Computed values

compound & space group & theory & result \\
\hline
Ga$_{2}$Cu$_{5}$Ni & Pbam & r²SCAN & interband ε$_{2}$ at 3 eV 8.1; interband ε$_{2}$ at 5 eV 7.7 \\
Cu$_{5}$BaSi$_{2}$ & Immm & r²SCAN & interband ε$_{2}$ at 3 eV 11; interband ε$_{2}$ at 5 eV 6.0 \\
YHfAl4 & F-43m & r²SCAN & interband ε$_{2}$ at 0.5 eV 38; interband ε$_{2}$ at 0.75 eV 31; interband ε$_{2}$ at 1 eV 26; interband ε$_{2}$ at 1.25 eV 30; interband ε$_{2}$ at 1.5 eV 35; interband ε$_{2}$ at 2 eV 38 \\
Hf5TiC5 & C2/m & r²SCAN & interband ε$_{2}$ at 3 eV 11; interband ε$_{2}$ at 5 eV 8.0 \\